Calculated properties

TM predicts that orthorhombic Zn2Pb2SrBaN4 (space group Amm2) has a computed band gap of 0.36 eV. PBE+U predicts that trigonal Ni2BaGe2O8 (space group P-3) has a ΔEf of -1.82 eV/atom. r²SCAN gives orthorhombic CoFeB2 (space group Amm2) (+3% biaxial strain in the (100) plane) a magnetic moment per atom of 0.32 μB/atom. MACE-MPA-0 (machine-learned potential) gives hexagonal PtPd5 (space group P-62m) (on the lattice of Pd5Ni) an incompressibility of 204 GPa. WC predicts that tetragonal Nb2Ni2Si3Ge (space group P4mm) has a V/N of 13.6 Å3/atom. EAM (force field) gives FePt3Pd12 (space group P4/mmm) a Hill-averaged shear modulus GH of 60.08 GPa, a Young's modulus (Voigt–Reuss–Hill average) of 165.2 GPa, a second-order elastic constant C11 of 269.9 GPa, a second-order elastic constant C12 of 196.2 GPa, a second-order elastic constant C13 of 195.4 GPa and a second-order elastic constant C33 of 264.0 GPa. PET-OMat-S (machine-learned potential) gives orthorhombic IrV11 (space group Immm) a Hill-averaged shear modulus GH of 44.56 GPa, a Young's modulus (Voigt–Reuss–Hill average) of 124.0 GPa, a ν_VRH of 0.392, a longitudinal sound velocity vl (polycrystalline) of 5.678 km s⁻¹, a transverse wave speed cT in a polycrystalline solid of 2.398 km s⁻¹ and a θD from elastic constants of 339.5 K. LDA+U gives cubic HfMnF6 (space group Fm-3m) (spins up-up-down-down) a maximum local spin moment of 4.678 μB and an energy relative to the solution from a ferromagnetic initial guess of -0.521 meV per Mn atom. PET-OMat-S (machine-learned potential) gives PtPd2Au (space group P4/mmm) (+3% biaxial strain in the (001) plane, other dimensions held) an E_strained − E_unstrained of 29.39 meV/atom and an average in-plane stress (tensile positive) of 9.063 GPa. TPSS predicts that tetragonal CS2 (space group P4_2/mnm) (remark: doubtful) has a direction-averaged hole mass mh (harmonic mean) of 0.978 m_0. HSE predicts that scheelite-type ZrGeO4 (-0.5% biaxial strain in the (001) plane) (remark: doubtful) has a direction-averaged hole mass mh (harmonic mean) of 1.416 m_0. r²SCAN gives In3LaAs2 (space group P-3m1) a V/N of 25.0 Å3/atom. PET-OMat-S (machine-learned potential) gives rhombohedral NbLi3S3Se (space group R3m) a Hill-averaged shear modulus GH of 6.59 GPa, a Young's modulus (Voigt–Reuss–Hill average) of 16.46 GPa, a second-order elastic constant C11 of 18.91 GPa, a second-order elastic constant C12 of 5.12 GPa, a second-order elastic constant C13 of 8.75 GPa and a second-order elastic constant C33 of 15.07 GPa. BEEF-vdW gives Ti3TaCo4 (space group R-3m) a ΔEf of -0.29 eV/atom. GGA-PBEsol gives triclinic AuAl3O6 (space group P-1) a direction-averaged hole mass mh (harmonic mean) of 2.100 m_0. GGA-PBEsol gives NbNiMo4 (space group Cmmm) a θD from elastic constants of 379.0 K.